Computed values

Compound	Symmetry	System	lab value	Functional	Result
BGaSb₂Si₄	I-4, no. 82	-	-	r2SCAN	density 4.252 g/cm³; mean distance to the nearest neighbour 2.235 Å; lattice constant a 5.553 Å; lattice constant c 11.05 Å; mean distance from the Sb site to its 4 nearest neighbours 2.621 Å
ZrHfSi	I4/mmm	-	-	r2SCAN	density 8.592 g/cm³; mean distance to the nearest neighbour 2.780 Å; lattice constant a 3.904 Å; lattice constant c 15.10 Å; mean distance from the Hf site to its 8 nearest neighbours 2.797 Å
intermetallic Ta₃Ti₂W₃	Immm, no. 71	-	-	r2SCAN	density 14.66 g/cm³; mean distance to the nearest neighbour 2.733 Å; lattice constant a 3.233 Å; lattice constant b 4.537 Å; lattice constant c 18.37 Å; mean distance from the Ti site to its 14 nearest neighbours 2.989 Å
Re2SSeTe2	R3m	-	-	r2SCAN+D3(BJ)	density 9.541 g/cm³; mean distance to the nearest neighbour 2.531 Å; lattice constant a 3.331 Å; lattice constant c 40.15 Å; mean distance from the Re site to its 6 nearest neighbours 2.585 Å
HfO₂ (hafnium oxide)	Pa-3, no. 205	-	HfO2 (tetragonal, P42/nmc): density = 10 g/cm³ (high-temperature form)	r2SCAN	density 10.32 g/cm³
Ga₂Zn₂O₅ (gallium zinc oxide)	P-3m1, no. 164	-	-	rev-vdW-DF2	density 6.144 g/cm³; mean distance to the nearest neighbour 2.033 Å; lattice constant a 3.024 Å; lattice constant c 11.95 Å; mean distance from the Ga site to its 3 nearest neighbours 1.893 Å
intermetallic Nb₃Mo₂Rh	Cmmm, no. 65	-	-	r2SCAN	density 9.647 g/cm³; mean distance to the nearest neighbour 2.758 Å; lattice constant a 4.540 Å; lattice constant b 13.61 Å; lattice constant c 6.390 Å; mean distance from the Rh site to its 8 nearest neighbours 2.797 Å
Nb4Mo2C3	P3m1	-	-	r2SCAN	density 8.169 g/cm³; mean distance to the nearest neighbour 2.160 Å; lattice constant a 3.112 Å; lattice constant c 14.53 Å; mean distance from the Nb site to its 3 nearest neighbours 2.186 Å
Sc₄Ta₂O₁₁ (scandium tantalum oxide)	P-1, no. 2	-	-	r2SCAN	density 6.269 g/cm³; mean distance to the nearest neighbour 2.012 Å; lattice constant a 6.117 Å; lattice constant b 7.194 Å; lattice constant c 9.268 Å; mean distance from the Sc site to its first shell of neighbours 2.122 Å
Pt2GeSi	Pmc21	-	-	r2SCAN	density 12.91 g/cm³; mean distance to the nearest neighbour 2.431 Å; lattice constant a 3.669 Å; lattice constant b 6.037 Å; lattice constant c 5.703 Å; mean distance from the Pt site to its 10 nearest neighbours 2.719 Å
Lu2GeTe	I-42d	-	-	r2SCAN	density 6.442 g/cm³; mean distance to the nearest neighbour 2.778 Å; lattice constant a 6.551 Å; lattice constant c 13.22 Å; mean distance from the Lu site to its 4 nearest neighbours 2.853 Å
Sn2SSe3	P3m1	-	-	r2SCAN+D3(BJ)	density 5.748 g/cm³; mean distance to the nearest neighbour 2.724 Å; lattice constant a 3.733 Å; lattice constant c 12.12 Å; mean distance from the Sn site to its 6 nearest neighbours 2.733 Å
LaLuMn2Al6	Fm-3m	-	-	PBEsol	density 5.206 g/cm³; mean distance to the nearest neighbour 2.457 Å; lattice constant a 9.074 Å; mean distance from the Lu site to its 12 nearest neighbours 3.208 Å
SrPbSn2O6	P42/mcm	-	-	HSE06	density 7.817 g/cm³; mean distance to the nearest neighbour 2.166 Å; lattice constant a 5.690 Å; lattice constant c 8.244 Å
Pb₆S₃SeTe₂	Cm, no. 8	-	-	PBEsol	density 6.661 g/cm³; mean distance to the nearest neighbour 2.874 Å; lattice constant a 15.86 Å; lattice constant b 4.502 Å; lattice constant c 11.78 Å; β of the conventional cell 97.18 °
TiRu2Si	Fm-3m	-0.5% uniaxial strain along [110]	-	r2SCAN	density 8.717 g/cm³; mean distance to the nearest neighbour 2.575 Å; shortest distance from Ru to its first shell of neighbours 2.575 Å; longest distance from Ru to its first shell of neighbours 2.588 Å; mean transverse strain 0.139 %
P	Pa-3, no. 205	under 1.5 GPa	P (P4 molecular solid) at ambient pressure: density = 1.82 g/cm³ (298 K)	r2SCAN+D3(BJ)	density 3.718 g/cm³; mean distance to the nearest neighbour 2.401 Å; shortest distance from P to its first shell of neighbours 2.401 Å; longest distance from P to its first shell of neighbours 2.401 Å; change in volume -60.48 %
Mn₂MoN (manganese molybdenum nitride)	R3m, no. 160	-	-	PBEsol	density 8.775 g/cm³; mean distance to the nearest neighbour 2.124 Å; lattice constant a 2.649 Å; lattice constant c 20.54 Å; shortest distance from Mo to another atom 2.649 Å
BaMn₂F₆ (barium manganese fluoride)	P-31m, no. 162	-	-	HSE06	density 3.958 g/cm³; mean distance to the nearest neighbour 2.182 Å; lattice constant a 5.630 Å; lattice constant c 5.521 Å; mean distance from the Ba site to its 6 nearest neighbours 2.624 Å
Ag₂AsCuS₄	Ama2, no. 40	-	-	r2SCAN	density 4.836 g/cm³; mean distance to the nearest neighbour 2.296 Å; lattice constant a 8.821 Å; lattice constant b 7.866 Å; lattice constant c 9.549 Å
Mg₃N₄SiSr	Cm, no. 8	-	-	r2SCAN	density 3.598 g/cm³; mean distance to the nearest neighbour 1.978 Å; lattice constant a 11.60 Å; lattice constant b 3.296 Å; lattice constant c 8.276 Å; β of the conventional cell 134.5 °
GaSF	Amm2	-	-	HSE06+D3	density 3.260 g/cm³; mean distance to the nearest neighbour 1.898 Å; lattice constant a 3.577 Å; lattice constant b 5.949 Å; mean distance from the Ga site to its first shell of neighbours 1.758 Å
Rh2Ag	P-3m1	-	-	PBEsol	density 11.99 g/cm³; mean distance to the nearest neighbour 2.649 Å; lattice constant a 2.715 Å; lattice constant c 6.804 Å; mean distance from the Ag site to its 12 nearest neighbours 2.772 Å
intermetallic Ni₃Ag	I4/mmm, no. 139	-	-	PBEsol	density 9.882 g/cm³; mean distance to the nearest neighbour 2.563 Å; lattice constant a 3.631 Å; lattice constant c 14.48 Å; mean distance from the Ag site to its 12 nearest neighbours 2.565 Å